Simulation summary

* polar orthorhombic (Pca21) HfO2 with Al on 18.8% of the cation sites and compensating vacancies on 4.69% of the O sites, stress-free, one quasi-random Hf26Al6O61 cell, uniform polarization reversal with the polar and spacer layers swapping roles: PBEsol (remark: not checked against measurements; the polar phase is strongly distorted) relative energy of the reversed state (initial state = 0, dopants not redistributed) 7.2 meV per formula unit, Ps along c (ΔP/2) 28.5 μC/cm²
* Ta- and N-doped o-ZrO2 (Pca2₁), Ta on 3.12% of cation sites and N on 1.56% of anion sites, stress-free boundary conditions, one quasirandom Zr31TaO63N simulation cell, whole-cell polarization switching that swaps polar and spacer layers: PBEsol (remark: not checked against measurements) relative energy of the reversed state (initial state = 0, dopants not redistributed) 6.6 meV per formula unit, Ps along c (ΔP/2) 54.8 μC/cm²
* polar orthorhombic (Pca21) HfO2 with Y on 12.5% of the cation sites and Nb on 12.5% of the cation sites, stress-free, one quasi-random Hf24Y4Nb4O64 cell, uniform polarization reversal with the polar and spacer layers swapping roles: r²SCAN+rVV10 (remark: not checked against measurements) relative energy of the reversed state (initial state = 0, dopants not redistributed) -5.9 meV per formula unit, Ps along c (ΔP/2) 52.9 μC/cm²
* polar orthorhombic (Pca21) ZrO2 with Ce on 6.25% of the cation sites, (111) film at +3% biaxial strain, one quasi-random Zr30Ce2O64 cell, uniform polarization reversal with the polar and spacer layers swapping roles: PBEsol (remark: not checked against measurements) relative energy of the reversed state (initial state = 0, dopants not redistributed) 0.0 meV per formula unit, Ps along c (ΔP/2) 40.7 μC/cm²
* polar orthorhombic (Pca21) HfO2 with Er on 6.25% of the cation sites and compensating vacancies on 1.56% of the O sites, stress-free, one quasi-random Hf30Er2O63 cell, uniform polarization reversal with the polar and spacer layers swapping roles: PBEsol (remark: not checked against measurements) relative energy of the reversed state (initial state = 0, dopants not redistributed) 15.7 meV per formula unit, Ps along c (ΔP/2) 49.5 μC/cm²
* polar orthorhombic (Pca21) HfO2 with Sc on 3.12% of the cation sites and Nb on 3.12% of the cation sites, stress-free, one quasi-random Hf30ScNbO64 cell, uniform polarization reversal with the polar and spacer layers swapping roles: LDA (remark: not checked against measurements) relative energy of the reversed state (initial state = 0, dopants not redistributed) -0.1 meV per formula unit, Ps along c (ΔP/2) 57.1 μC/cm²
* substoichiometric polar Pca2_1 ZrO2 with uncompensated oxygen vacancies occupying 6.25% of the O sublattice, stress-free Zr32O60 supercell, uniform ferroelectric switching through the tetragonal phase: r2SCAN (remark: not checked against measurements) relative energy of the reversed state (initial state = 0, dopants not redistributed) 0.3 meV per formula unit, Ps along c (ΔP/2) 55.3 μC/cm²
* polar orthorhombic (Pca21) Hf0.5Zr0.5O2 with Sm on 6.25% of the cation sites and compensating vacancies on 1.56% of the O sites, stress-free, one quasi-random Hf15Zr15Sm2O63 cell, uniform polarization reversal through the tetragonal structure: LDA (remark: not checked against measurements; the tetragonal structure is distorted) relative energy of the reversed state (initial state = 0, dopants not redistributed) 23.9 meV per formula unit, Ps along c (ΔP/2) 50.8 μC/cm²